[PW91] cubic lanthanum cobaltite (Pm-3m): magnetization M = 0.3 μB/atom [observed: LaCoO3 (perovskite, pseudocubic): saturation moment per atom 0.7 μB (10 K, per Co, at 25 kOe in plane; epitaxial film, tensile-strained on SrTiO3/Si(100), SQUID magnetometry)]
[GGA-PBE] orthorhombic YVO3: magnetization M = 0.4 μB/atom
[GGA-PBE] MgCo7O8 (P3m1), +1.5% uniaxial strain along [0001], other dimensions held (remark: not the ground state): magnetization M = 1.3 μB/atom
[LDA] VAg3 (Pm-3m), +0.5% uniaxial strain along [111]: magnetization M = 0.8 μB/atom